Computed values

ωB97M-V/C-PCM//B3LYP-D4 gives the aqueous oxidation of the Ge-Ge bond of Ge(OH)F2-GeH3 (a cluster model of germanium) by peracetic acid (3 further explicit waters, etchant at 1 mol/L, multistep oxidation) (remark: this method missed its lab check; in ωB97M-V/SMD it lies below a neighboring minimum, so is no barrier from that side) a relative Gibbs energy of TS2 (hydrogen transfer, 25 °C, separated reactants as zero) of 44.5 kJ mol⁻¹.
ωB97M-V/C-PCM//B3LYP-D4 predicts that the cleavage of the Si–Cl bond in SiH(SiH$_3$)$_2$–Cl (a cluster model of halogen-etched silicon) by HF in aqueous solution (extra explicit waters: 3, etchant: 1 M, mechanism: associative) (remark: this method missed its lab check; in ωB97M-V/SMD it lies below a neighboring minimum, so is no barrier from that side) has a relative Gibbs energy of TS2 (hydrogen transfer, 25 °C, separated reactants as zero) of 7.4 kJ mol⁻¹.
ωB97M-V/SMD//B3LYP-D4 predicts that HF$_2$⁻ attack on an YCl$_2$(H$_2$O)-OY(OH)$_2$(H$_2$O) cluster representing Y$_2$O$_3$ with Y–O bond rupture in aqueous medium (plus 3 explicit H2O, etchant conc. 1 M, route beginning with attachment of the incoming group to the metal) (remark: this method missed its lab check; includes the metal's uptake of water; the metal may hold too few waters; forms with a further bridge, which can be much lower, were left out) has a Gibbs free energy change ΔG on going from the separated reactants to the second TS (Y–F bond formation) at 25 °C of -128.1 kJ mol⁻¹.
PBE0-D3(BJ)/SMD//B3LYP-D4 gives the scission of the B–O bond in the borosilicate glass model cluster B(OH)$_2$-OSi(OH)$_3$ by aqueous HF$_2$⁻ (extra explicit waters: 6, etchant: 1 M, mechanism: associative) (remark: this method missed its lab check; in ωB97M-V/SMD it lies below a neighboring minimum, so is no barrier from that side) a relative Gibbs energy of TS2 (hydrogen transfer, 25 °C, separated reactants as zero) of 14.7 kJ mol⁻¹.
ωB97M-V/SMD//B3LYP-D4 gives aqueous-phase B–O bond breaking in the BF$_2$-OSi(OH)$_3$ borosilicate-glass cluster model by HF and HCl (1 M pre-complexed etchant, +3 explicit H2O, associative route) (remark: this method missed its lab check; in ωB97M-V/SMD it lies below a neighboring minimum, so is no barrier from that side) a relative Gibbs energy of TS2 (hydrogen transfer, 25 °C, separated reactants as zero) of -31.1 kJ mol⁻¹.
r²SCAN-D4/SMD//B3LYP-D4 gives the aqueous cleavage of the Ga-O bond of Ga(OH)2(H2O)-OZn(OH)(H2O)2 (a cluster model of an oxide of In, Ga, Zn or Sn, such as IGZO or ITO) by oxalic acid (3 further explicit waters, etchant at 1 mol/L, a path on which the metal first binds the new group) (remark: this method missed its lab check; no saddle was found, so a constrained structure stands in for it; in ωB97M-V/SMD it lies below a neighboring minimum, so is no barrier from that side; includes the metal's uptake of water; the metal may hold too few waters; forms with a further bridge, which can be much lower, were left out) a Gibbs free energy change ΔG on going from the separated reactants to the second TS (Ga–O bond formation) at 25 °C of -64.8 kJ mol⁻¹.
ωB97M-V/SMD//B3LYP-D4 gives Si-C oxidation in Si(OH)$_2$F-CH$_2$SiH$_3$ (SiC or SiCO cluster model) by H$_2$O$_2$ with F⁻, aqueous (stepwise oxidation by 1 molar preassociated etchant with 3 added explicit waters) (remark: this method missed its lab check; probably too high, as this functional overestimates saddles with a long O-O bond) a ΔG of TS2 relative to the separated reactants (C–O formation, Si–C and O–O cleavage, H transfer, 25 °C) of 141.5 kJ mol⁻¹.
r²SCAN-D4/SMD//B3LYP-D4 predicts that the aqueous cleavage of the Ge-N bond of GeF3-NHGe(OH)3 (a cluster model of the oxidised surface of a nitride of Ge) by HF (3 further explicit waters, etchant at 1 mol/L, associative path) (remark: this method missed its lab check; in ωB97M-V/SMD it lies below a neighboring minimum, so is no barrier from that side) has a relative Gibbs energy of TS2 (hydrogen transfer, 25 °C, separated reactants as zero) of -9.5 kJ mol⁻¹ and a G(TS3, 2 H transfers) − ΣG(isolated reactants) at 25 °C of -10.9 kJ mol⁻¹.
DLPNO-CCSD(T)/CBS//B3LYP-D4 plus ωB97M-V/SMD solvation gives the Si-C bond scission of SiF$_3$-CH$_2$Cl by water in aqueous solution (cluster model of an as-made or plasma-exposed low-k film) (pure water, 3 explicit water molecules added, via the associative pathway) (remark: this method missed its lab check; in ωB97M-V/SMD it lies below a neighboring minimum, so is no barrier from that side) a relative Gibbs energy of TS2 (hydrogen transfer, 25 °C, separated reactants as zero) of 24.0 kJ mol⁻¹.
PBE0-D3(BJ)/SMD//B3LYP-D4 gives oxalic-acid-induced rupture of the Mo-O linkage in the MoO$_2$(OH)-OMoO$_2$OH cluster (a model of MoO$_3$) in aqueous solution (plus 3 explicit H2O, etchant conc. 1 M, route beginning with attachment of the incoming group to the metal) (remark: this method missed its lab check; no saddle was found, so a constrained structure stands in for it; includes the metal's uptake of water; the metal may hold too few waters; forms with a further bridge, which can be much lower, were left out) a Gibbs free energy change ΔG on going from the separated reactants to the second TS (Mo–O bond formation) at 25 °C of 33.7 kJ mol⁻¹.
ωB97M-V/C-PCM//B3LYP-D4 gives the breaking of the silicon–nitrogen bond of Si(CH$_3$)$_3$-NHSiH$_3$, a cluster mimicking SiCN, by the F⁻ anion with the NH$_4$⁺ cation in water (1 M pre-complexed etchant, +3 explicit H2O, associative route) (remark: this method missed its lab check; in ωB97M-V/SMD it lies below a neighboring minimum, so is no barrier from that side) a Gibbs free energy change ΔG on going from the separated reactants to the second TS (Si–N scission) at 25 °C of 37.7 kJ mol⁻¹.
LC-ωPBE-D3(BJ)/SMD//B3LYP-D4 predicts that Si–O bond cleavage in the low-k organosilicate cluster model Si(CH$_3$)$_2$(OH)–OSiH$_3$ by HF$_2$⁻ with NH$_4$⁺ in aqueous solution (1 M pre-complexed etchant, +3 explicit H2O, associative route) (remark: this method missed its lab check; in ωB97M-V/SMD it lies below a neighboring minimum, so is no barrier from that side) has a Gibbs free energy ΔG at 25 °C of the second transition state, in which the Si–O bond breaks and H is transferred, referenced to infinitely separated reactants of 68.6 kJ mol⁻¹.
r²SCAN-D4/SMD//B3LYP-D4 predicts that Ge–Ge bond scission by HF$_2$⁻ in water for the germanium model cluster Ge(GeH$_3$)(OH)F–GeH$_3$ (extra explicit waters: 3, etchant: 1 M, mechanism: associative) (remark: this method missed its lab check; no saddle was found, so a constrained structure stands in for it) has a G(TS2) − G(separated reactants) for the Ge–Ge bond-breaking step at 25 °C of 116.3 kJ mol⁻¹.
PBE0-D3(BJ)/SMD//B3LYP-D4 predicts that HF$_2$⁻-induced cleavage of the Sn-O bond in the Sn(CH$_3$)$_2$(OH)-OSn(OH)$_2$CH$_3$ cluster model of a tin-oxo resist, in aqueous solution (plus 3 explicit H2O, etchant conc. 1 M, route beginning with attachment of the incoming group to the metal) (remark: this method missed its lab check; no saddle was found, so a constrained structure stands in for it; includes the metal's uptake of water; the metal may hold too few waters; forms with a further bridge, which can be much lower, were left out) has a Gibbs free energy change ΔG on going from the separated reactants to the second TS (Sn–F bond formation) at 25 °C of 2.2 kJ mol⁻¹ and a relative Gibbs energy of TS4 (Sn-O bond breaking, 25 °C, separated reactants set to zero) of 7.8 kJ mol⁻¹.
ωB97M-V/SMD//B3LYP-D4 predicts that the breaking of the Sc-O bond in a cluster model of Sc$_2$O$_3$, Sc(OH)F(H$_2$O)-OSc(OH)$_2$(H$_2$O), by aqueous H$_2$O$_2$ along a pathway that preserves the latter's O-O bond (plus 3 explicit H2O, etchant conc. 1 M, route beginning with attachment of the incoming group to the metal) (remark: this method missed its lab check; in ωB97M-V/SMD it lies below a neighboring minimum, so is no barrier from that side; includes the metal's uptake of water; the metal may hold too few waters; forms with a further bridge, which can be much lower, were left out) has a relative Gibbs energy of TS2 (hydrogen transfer, 25 °C, separated reactants as zero) of -91.1 kJ mol⁻¹.
ωB97M-V/SMD//B3LYP-D4 gives the aqueous cleavage of the Si-N bond of Si(OH)3-NHSi(NH2)3 (a cluster model of silicon nitride) by H3PO4 (3 further explicit waters, etchant at 1 mol/L, associative path) (remark: this method missed its lab check; in ωB97M-V/SMD it lies below a neighboring minimum, so is no barrier from that side) a Gibbs free energy change ΔG on going from the separated reactants to the second TS (Si–N scission) at 25 °C of -7.6 kJ mol⁻¹.
ωB97M-V/C-PCM//B3LYP-D4 gives HF$_2$⁻ attack on a Zr(OH)$_2$F-OZr(OH)$_3$ cluster representing ZrO$_2$ with Zr–O bond rupture in aqueous medium (plus 3 explicit H2O, etchant conc. 1 M, route beginning with attachment of the incoming group to the metal) (remark: this method missed its lab check; includes the metal's uptake of water; the metal may hold too few waters; forms with a further bridge, which can be much lower, were left out) a Gibbs free energy change ΔG on going from the separated reactants to the second TS (Zr–F bond formation) at 25 °C of -153.7 kJ mol⁻¹.
LC-ωPBE-D3(BJ)/SMD//B3LYP-D4 gives the reaction in water in which HF, acting with H$_3$PO$_4$, cleaves the Si–O bond of a Si(OH)F$_2$-OSi(OH)$_3$ cluster used to model SiO$_2$ (1 M pre-complexed etchant, +3 explicit H2O, associative route) (remark: this method missed its lab check; in ωB97M-V/SMD it lies below a neighboring minimum, so is no barrier from that side) a relative Gibbs energy of TS2 (hydrogen transfer, 25 °C, separated reactants as zero) of 36.1 kJ mol⁻¹.
r²SCAN-D4/SMD//B3LYP-D4 predicts that NH$_3$-induced Ti–N bond rupture in the oxidized titanium nitride surface model Ti(OH)$_3$-NHTi(OH)$_3$ under aqueous conditions (plus 3 explicit H2O, etchant conc. 1 M, route beginning with attachment of the incoming group to the metal) (remark: this method missed its lab check; no saddle was found, so a constrained structure stands in for it; includes the metal's uptake of water; the metal may hold too few waters; forms with a further bridge, which can be much lower, were left out) has a Gibbs free energy change ΔG on going from the separated reactants to the second TS (Ti–N scission) at 25 °C of -21.7 kJ mol⁻¹.
PBE0-D3(BJ)/SMD//B3LYP-D4 gives Si-Si bond cleavage in SiH$_2$(SiH$_3$)-SiH$_3$ (a cluster model of silicon) by F⁻ in aqueous solution (extra explicit waters: 6, etchant: 1 M, mechanism: associative) (remark: this method missed its lab check; no saddle was found, so a constrained structure stands in for it) a G(TS2) − G(separated reactants) for the Si–Si bond-breaking step at 25 °C of 99.1 kJ mol⁻¹ and a ΔG(isolated reactants → TS3) at 25 °C with the Si-O bond forming in TS3 of 108.9 kJ mol⁻¹.
DLPNO-CCSD(T)/CBS//B3LYP-D4 plus ωB97M-V/SMD solvation gives the aqueous cleavage of the Si-F bond of Si(OH)3-F by water (4 further explicit waters, in pure water, associative path) (remark: this method missed its lab check; in ωB97M-V/SMD it lies below a neighboring minimum, so is no barrier from that side) a relative Gibbs energy of TS2 (hydrogen transfer, 25 °C, separated reactants as zero) of 49.7 kJ mol⁻¹.
DLPNO-CCSD(T)/CBS//B3LYP-D4 plus ωB97M-V/SMD solvation gives the H$_3$PO$_4$-induced splitting of the Si–N bond in a water-solvated silicon nitride cluster (Si(NH$_2$)$_2$(OH)-NHSiH$_3$) (etchant at 1 mol/L, no additional explicit waters, associative path) (remark: this method missed its lab check; the vibrations don't confirm a saddle) a relative Gibbs energy of TS2 (hydrogen transfer, 25 °C, separated reactants as zero) of -38.5 kJ mol⁻¹.
ωB97M-V/SMD//B3LYP-D4 predicts that the Si–Ge bond-breaking reaction in the etching of SiGe by aqueous OH⁻ with N(CH$_3$)$_4$⁺, modeled by the SiH$_3$-GeH$_3$ cluster (1 M pre-complexed etchant, +3 explicit H2O, associative route) (remark: this method missed its lab check; no saddle was found, so a constrained structure stands in for it; in ωB97M-V/SMD it lies below a neighboring minimum, so is no barrier from that side) has a Gibbs free energy change ΔG on going from the separated reactants to the second TS (Si–Ge scission) at 25 °C of 11.0 kJ mol⁻¹.
ωB97M-V/C-PCM//B3LYP-D4 gives aqueous Si-O scission with HF as the etching species (SiF$_3$-OSi(OH)$_3$ cluster for SiO$_2$) (etchant at 1 mol/L, no additional explicit waters, associative path) (remark: this method missed its lab check; no saddle was found, so a constrained structure stands in for it) a Gibbs free energy change ΔG on going from the separated reactants to the second TS (Si–O scission) at 25 °C of 20.7 kJ mol⁻¹.